V2Mo2O11 [C2/m]
functional: r2SCAN
ΔEf: -2.23 eV atom⁻¹

MgPd2Pt5 [I4/mmm]
functional: r2SCAN
total magnetic moment per atom: 0.00 Bohr magnetons per atom

L21 HfMnRh2
functional: r2SCAN
ΔEf: -0.84 eV atom⁻¹

double perovskite tricalcium tellurate, (010) surface
functional: r2SCAN
surface energy per unit area: 1.36 J m⁻²

Zr5O2 [C2/c], (510) surface
functional: r2SCAN
surface energy per unit area: 1.74 J m⁻²

La3GaO6 [Cmc21]
functional: HSE06
total magnetic moment per atom: 0.00 Bohr magnetons per atom

scandium(III) molybdate [R-3c], (01-12) surface
functional: r2SCAN
remark: may be polar
surface energy per unit area: 1.39 J m⁻²

Sn3Sb2SeI4 [R3m]
functional: r2SCAN+rVV10
volume per atom: 36.3 Å³ per atom

CaPbLaOF5 [P3m1]
functional: PBE0
computed minimum vertical gap between the valence and conduction bands: 6.32 eV
volumetric mass density: 5.84 g cm⁻³
formation energy with respect to competing phases: 66 meV per atom

MgTi2B6 [C2/m], (001) surface, slab: large
functional: the study of adsorption in BEEF-vdW (on RPBE's structures)
BEEF-vdW ensemble uncertainty in the Cl adsorption energy: 0.14 eV
BEEF-vdW ensemble standard deviation of the OH adsorption energy: 0.20 eV
BEEF-vdW ensemble spread of the difference between the Cl* and OH* binding energies: 0.12 eV

Zr4BN [C2/m]
functional: r2SCAN
ΔEf: -0.88 eV atom⁻¹

InGa4N5 [P3m1]
functional: r2SCAN
volumetric mass density: 6.33 g cm⁻³
formation energy with respect to competing phases: 55 meV per atom
cohesive energy of the solid: 4.26 eV atom⁻¹

Zr2Mo3C5 [P63/mmc], (10-13) surface
functional: r2SCAN
surface energy per unit area: 2.65 J m⁻²

RbRhSnO4 [P21/m]
functional: r2SCAN
total magnetic moment per atom: 0.00 Bohr magnetons per atom

epsilon-iron monosilicide [P213], (221) surface
functional: r2SCAN
surface energy per unit area: 2.22 J m⁻²

B2 RhIn
functional: r2SCAN
total magnetic moment per atom: 0.00 Bohr magnetons per atom